According to hybrid DFT (HSE06), Lu2SiCl2 (R-3m) has a computed least direct gap of 0.88 eV.
According to hybrid DFT (HSE06), RbGa3 (I-4m2) has a computed least direct gap of 0.78 eV.
At the rev-vdW-DF2 level, LiBeN (Pbcm) shows a computed least direct gap of 4.20 eV.
At the hybrid DFT (HSE06) level, BaCu2O4 (I41/a) shows a computed least direct gap of 2.26 eV.
At the hybrid DFT (HSE06) level, RbAuTe (Cmcm) shows a computed least direct gap of 1.91 eV.
At the hybrid DFT (HSE06) level, Cd2PI (P-42c) shows a computed least direct gap of 1.88 eV.
At the hybrid DFT (HSE06) level, TlLaSe2 (R-3m) shows a computed least direct gap of 2.72 eV.
At the hybrid DFT (HSE06) level, HfZrN2S (P3m1) shows a computed least direct gap of 2.78 eV.
According to DFT (r2SCAN), Cs2Y2W3O13 (C2/c) has a computed least direct gap of 3.67 eV.
According to hybrid DFT (HSE06), Ho2CrO6 (C2/c) (remark: 4f levels left out) has a computed least direct gap of 3.05 eV.
According to hybrid DFT (HSE06), CsHS (I4/m) has a computed least direct gap of 4.56 eV.
According to DFT (r2SCAN), Tl3VO4 (P63) has a computed least direct gap of 3.19 eV.
According to hybrid DFT (HSE06), KInC2O6 (C2/c) has a computed least direct gap of 1.09 eV and a density of 2.68 g/cm³.
At the hybrid DFT (HSE06) level, CoAlV2O8 (Cm) shows a computed least direct gap of 3.44 eV.
At the hybrid DFT (HSE06) level, Bi2TeO4Br2 (I4/mmm) shows a computed least direct gap of 2.82 eV.
According to hybrid DFT (HSE06), Pb2ThGe2O8 (R-3m) has a computed least direct gap of 4.73 eV.